triclinic C8H4O8Pb2 [P-1] | r2SCAN+rVV10 | bulk modulus 39 GPa
tetragonal calcium copper magnesium oxide (CaCuMg14O16) [P4/mmm] | r2SCAN | bulk modulus 162 GPa
orthorhombic Nd-Pt-Sn compound NdPtSn [Pnma] | r2SCAN | bulk modulus 109 GPa
tetragonal yttrium cobalt aluminum germanide (Y2CoAl4Ge2) [I4/mmm] | r2SCAN | bulk modulus 99 GPa